{"compound": "Nb-doped polar orthorhombic (Pca2_1) ZrO₂ with Nb on 12.5% of the cation sites and compensating vacancies on 3.12% of the cation sites", "system": "stress-free, one quasi-random Zr27Nb4O64 cell, uniform polarization reversal through the tetragonal structure", "method": "r2SCAN+rVV10", "remark": "the tetragonal structure is distorted", "cell volume per cation at the saddle point [Å^3]": 33.86, "theoretical bandgap (at the transition state) [eV]": 3.42}
{"compound": "bare anatase TiO2(101)", "system": "C atom (in C3H9Si; bonded to 3 H and Si; one of 3 alike) of the adsorbed product of the step SiMe3(NMe2) → SiMe3* + NMe2*, coverage 0.86 per nm²", "method": "HSE06 ΔSCF on r2SCAN+rVV10 geometries", "remark": "its lab check passed, but had no case like this; the product may have lower forms", "C 1s core ionization energy (relative to the vacuum level of the surface with no adsorbate, calibrated using one experimental peak) [eV]": 289.62}
{"compound": "amorphous Ta2O5 with 4.7 OH per nm²", "system": "reaction OH* + BuSH → SBu* + H2O (BuSH = butanethiol), 1.27 nm² cell", "method": "rev-vdW-DF2//r2SCAN+rVV10", "remark": "r2SCAN+rVV10 missed its lab check on barriers; a lower path may exist; one patch of a glass that a learned potential made; the slab has a lower form", "activation barrier from the adsorbed state [eV]": 1.09, "TS energy relative to separated reactants [eV]": -0.05}
{"compound": "bare (110) face of NiAl", "system": "W atom (in Cl4W; bonded to 4 Cl, and to Ni and Al of the surface) of reacted WCl6 (split into Cl4W (on Al and Ni) and 2 × Cl (on Al and Ni)), coverage 1.08 per nm²", "method": "r2SCAN+rVV10", "remark": "other products may be lower", "shortest W–Cl bond length [Å]": 2.36, "max. W-Cl bond distance [Å]": 2.39, "W(adsorbate)-Ni(surface) bond distance [Å]": 2.23, "W(adsorbate)-Al(surface) bond distance [Å]": 3.14, "vertical position with respect to the top non-H surface atom prior to adsorption [Å]": 2.0}
{"compound": "brookite TiO2 with 2 Mg for Ti and 2 O vacancies in 8 formula units", "system": "lowest arrangement found, stress-free, space group P21", "method": "r2SCAN+rVV10", "remark": "not checked against measurements; the brookite cell is partly reconstructed; the brookite cell's phonons weren't tested", "length of the shortest cell axis [Å]": 5.140, "intermediate unit-cell dimension [Å]": 5.290, "largest of the lattice constants a, b and c [Å]": 10.037, "formula unit volume Vfu [Å^3]": 33.40, "largest atomic shift from an ideal position [Å]": 1.15}
{"compound": "amorphous WO₃, OH coverage 4.1 nm⁻² (native WOx model)", "system": "reaction O-H* + MoO2Cl2 → O-MoO2Cl* + HCl at a full inhibitor layer of (dimethylamino)trimethylsilane (bound by SiMe3(NMe2) + H* → SiC3H9* + C2H7N; 2.7 per nm²), 1.46 nm² cell", "method": "optB88-vdW//r2SCAN+rVV10", "remark": "not checked against measurements; from a constrained structure, not a true saddle; one patch of a glass that a learned potential made; the products lie above the transition state", "TS energy relative to separated reactants [eV]": 0.96, "ΔE‡ shift of the TS level by the inhibitor (inhibited − uninhibited, best site on each) [eV]": 1.24}
{"compound": "amorphous InGaZnO4", "system": "O atom (neighbours Ga at 1.82 Å (which has 4 O), Zn at 1.95 Å (4 O), Zn at 1.97 Å (4 O); 5.86 Å from the defect) at an O vacancy (charge +1; the missing O was bonded to 2 Ga and 1 Zn; nearest metals Ga at 1.1 Å, Zn at 2.1 Å, Ga at 2.8 Å, Ga at 3.0 Å and Ga at 3.2 Å)", "method": "r²SCAN", "remark": "not checked against measurements; a learned potential made the glass; this form is never the stable one in HSE06", "¹⁷O isotropic hyperfine coupling constant [MHz]": -52.8, "principal value of A(¹⁷O) with the smallest magnitude [MHz]": -44.3, "¹⁷O hyperfine principal value (intermediate in magnitude) [MHz]": -44.4, "largest-magnitude principal component of the oxygen-17 hyperfine interaction [MHz]": -69.9}
{"compound": "SiH₂ adsorbed on the Ni(111) surface", "method": "optB88-vdW//rev-vdW-DF2", "remark": "the same calculation in rev-vdW-DF2 missed its lab check", "E_form using SiH₄ gas and H₂ gas as references [eV]": -1.29}
{"compound": "polar orthorhombic (Pca21) HfO2 with Ce on 6.25% of the cation sites", "system": "(111) film at +2% biaxial strain, one quasi-random Hf30Ce2O64 cell, uniform polarization reversal through the tetragonal structure", "method": "LDA", "remark": "not checked against measurements", "energy barrier to polarisation reversal, ΔEb [meV per formula unit]": 50.0, "ΔE between final and initial polarization states, E_final − E_initial, with dopants kept on their original sites [meV per formula unit]": -2.9, "ferroelectric polarization Ps along c, half of the total reversal 2P_s [μC cm⁻²]": 49.1}
{"compound": "one Cr atom on suspended single-layer 1H-MoSe₂ with one O substituting for Se on the upper side", "method": "RPBE on r2SCAN+rVV10 geometries", "remark": "the same calculation in r2SCAN+rVV10 missed its lab check", "E_bind at the most favourable binding site, free-atom reference, positive when bound [eV]": 0.81, "ETS (through-sheet penetration, free atom = 0) [eV]": 1.04, "energy of the most strongly bound site measured from the adatom state on the pristine sheet [eV]": -0.17, "energy relative to an adatom on the pristine sheet at the transition state for passing through [eV]": 1.69}
{"compound": "the reaction SiH2OC(CH3)(CHC(CH3)(O))* → acac* + SiH2* on Si-terminated MnP-type RhSi(011) (axes b < a < c)", "system": "acac: acetylacetonate", "method": "harmonic transition-state theory on optB88-vdW//rev-vdW-DF2", "remark": "the same calculation in rev-vdW-DF2 missed its lab check on barriers", "log10 of the forward rate constant in s⁻¹ at 200 °C": 3.1, "log10 of the forward rate constant in s⁻¹ at 300 °C": 5.2, "log10 of the forward rate constant in s⁻¹ at 400 °C": 6.7, "log10 of the reverse reaction rate per site in s⁻¹ at unit coverages and 300 °C": 11.9}
{"compound": "the aqueous cleavage of the Si-O bond of Si(CH(CH3)2)(OH)2-OSiH3 (a cluster model of a low-k film or a silane's monolayer) by HF2⁻", "system": "3 further explicit waters, etchant at 1 mol/L, associative path", "method": "PBE0-D3(BJ)/SMD//B3LYP-D4", "remark": "this method missed its lab check", "Gibbs free energy of association of the separated reactants into the reactant complex at 25 °C [kJ/mol]": 11.8, "free energy of the Si–F bond-forming transition state TS1 relative to the isolated reactants at 25 °C [kJ/mol]": 68.3, "Gibbs free energy of the intermediate (adduct) relative to the separated reactants at 25 °C [kJ/mol]": 56.4, "ΔG_TS2 (Si-O breaking + H transfer, T = 25 °C, relative to the free reactants) [kJ/mol]": 62.5, "Gibbs energy ΔG of the post-reactive complex relative to the reactants at infinite separation (25 °C) [kJ/mol]": 15.2}
{"compound": "a free-standing (110) film of 3 cation layers cut from cubic (Fm-3m) HfO2", "system": "bare, held to its symmetry", "method": "r2SCAN+rVV10", "remark": "not checked against measurements; keeps its phase only while its symmetry is held", "out-of-plane distance between metal-ion layers 1 and 2, numbered from each free surface and averaged over the two [Å]": 1.618}
{"compound": "B-substituted wurtzite GaN (16.7% cation-site substitution)", "system": "(0001) film at +2% biaxial strain, one quasi-random Ga40B8N48 cell", "method": "r2SCAN+rVV10", "mean Bader net atomic charge on gallium [e]": 1.66, "mean Bader net atomic charge on boron [e]": 2.22, "mean Bader net atomic charge on nitrogen [e]": -1.75}
{"compound": "bixbyite In2O3", "space_group": "Ia-3", "system": "Be on In's site, C2-symmetric In site, charge -1, Be relaxed off the site, no free-carrier scattering, 1e20 defects/cm³", "method": "r2SCAN + T-matrix and Boltzmann transport", "remark": "this method missed its lab check on dopants that give free carriers", "average phonon-defect scattering rate at 0.5 THz due to the mass difference only [ns⁻¹]": 0.013, "average phonon-defect scattering rate at 1 THz due to the mass difference only [ns⁻¹]": 0.19, "average phonon-defect scattering rate at 1.5 THz due to the mass difference only [ns⁻¹]": 0.88, "average phonon-defect scattering rate at 2 THz due to the mass difference only [ns⁻¹]": 2.5, "average phonon-defect scattering rate at 3 THz due to the mass difference only [ns⁻¹]": 11, "average phonon-defect scattering rate at 4 THz due to the mass difference only [ns⁻¹]": 35}
{"compound": "OH-terminated α-cristobalite SiO₂(101) bearing 4.9 single Si–OH groups per square nanometer", "system": "surface O atom (bonded to H and Si, and to Hf of the adsorbate; level with the adsorbate-free surface's top heavy atom) beside the adsorbed product of the step O-HfI3* + H2S → O-HfI2(SH)* + HI (earlier: HfI4 binds at O-H and loses I as HI), coverage 0.61 per nm²", "method": "r2SCAN+rVV10", "remark": "the product may have lower forms", "r(O-H) [Å]": 0.97, "r(O-Si) [Å]": 1.68, "O–Hf(ads) bond length [Å]": 2.35}